First-principles data

PdNiReSe$_{6}$ [P312], in the MnNiPdSe$_{6}$ lattice by rVV10 (remark: without LO-TO splitting) => highest zone-center phonon 225 cm⁻¹
RuW$_{2}$Mo$_{3}$ [P4/mmm], in the Ta$_{3}$W$_{2}$Ru lattice by optB88-vdW => density of states within about 0.2 eV of the Fermi level 1.056 states/eV per atom
Si$_{7}$C [P-4m2], (110) in-plane biaxial strain of -0.8% by HSE => volume 17.1 Å³ per atom
PbCdAs$_{2}$ [P-4m2] by PET-OMAD-S (machine-learned potential) (remark: without LO-TO splitting) => highest zone-center phonon 199 cm⁻¹
V$_{2}$Zr$_{2}$CN [P2/m] by HSE => density of states within about 0.2 eV of the Fermi level 0.434 states/eV per atom
PbGe$_{5}$ [P-4m2] by r²SCAN => formation energy 0.13 eV per atom
AuPtLaAg [R3m] by GGA-PBEsol => phonon-limited resistivity at 300 K 22.3 μΩ cm
Sc2Se2Te [Immm], at 2 GPa by GGA-PBEsol (remark: doubtful: the gap is so narrow that the bands may be crossed or inverted) => computed smallest direct gap 0.989 eV